formula, symmetry, system, method, remark, result
AgCu₃Al₆, P3m1, "substitutional Sn impurity at the Al site (site 4 of 6), 1/24 substitution", optB88-vdW, -, density of states within about 0.4 eV of the Fermi energy 0.291 states/eV per atom
dimagnesium silicide, P4/nmm, "neutral Si-site vacancy, Mg-rich case, periodic cell with 24 atoms", vdW-DF, doubtful: it includes the strain energy of another functional's geometry, defect formation energy 0.87 eV
ZrSi2C3, Pmm2, "neutral H interstitial, 24-atom cell, from the pure elements", AM05, doubtful: it includes the strain energy of another functional's geometry, defect formation energy 0.36 eV
SnSbTe₃, P2₁/m, "substitutional P impurity at the Sb site, 1/8 substitution", r2SCAN+rVV10, -, ΔE_sub 0.79 eV
(001) CoVO₄ surface, C2/m, thickness t = 5.9 Å, DFT-PBEsol, -, max. atomic spin moment m_s 1.534 μB
Mg₄HfSnO₈, F-43m, "neutral O-site vacancy (next to 3 Mg and 1 Sn), 28-site supercell", DFT-r2SCAN, -, average displacement of first-nearest-neighbor atoms away from the defect site 0.054 Å; maximum atomic displacement in the host lattice 0.200 Å
(001) Na₃NbSe₄ surface, I-43m, thickness t = 18.4 Å, DFT-r2SCAN, -, specific surface energy 0.22 J m-2
Ga₆PAs₅, P31m, "neutral Ga-site vacancy (site 3 of 3), 36-site supercell", DFT-PBEsol, doubtful, net spin magnetic moment per cell 0.226 μB; max. atomic spin moment m_s 0.037 μB
(110) Rh₄Co surface, I4/m, thickness t = 8.3 Å, DFT-HSE06, -, calculated bandgap energy 0.00 eV
(001) MgZnSi₂O₆ surface, C2/c, thickness t = 7.4 Å, DFT-r2SCAN, -, valence band maximum below the vacuum level 6.54 eV
BaPdO₃, P6₃mc, -, DFT-PBEsol, doubtful, reciprocal of the direction-averaged inverse hole effective mass 3.161 m_e
SrMg₁₁Pt, C2/m, "substitutional Ba impurity at the Sr site, 1/4 substitution", OFR2, doubtful: it includes the strain energy of another functional's geometry, ΔE_sub 0.04 eV